formula, symmetry, theory, computed direct gap Eg^dir [eV]
La1 O1 Sb1 Zn1, P4/nmm, HSE06, 0.57
Ag1 F4 H3, R-3, HSE06, 4.54
F4 O1 Rb3 Sc1, Immm, r2SCAN, 3.76
Cs2Al[B(OH)4](OH)4, P-4, HSE06, 6.72
Ga1 S2 Y1, R3m, HSE06, 2.83
Bi1 Cl3, P-31c, HSE06, 3.04
La1 Na1 S2, R-3m, HSE06, 3.85
Cs2AgAuCl6, I4/mmm, HSE06, 1.13
dolomite-type SrMg(CO3)2, -, HSE06, 7.26
Ba1 Pb2 S3, Imm2, r2SCAN+rVV10, 1.52
Bi1 Br6 Cs2 Na1, P-3m1, HSE06, 4.12
O9 P2 Sn4, I-4, HSE06, 3.58